Simulation summary

half-Heusler MgPtSb
functional: HSE06
remark: without LO-TO splitting
ω_max(Γ): 242 1/cm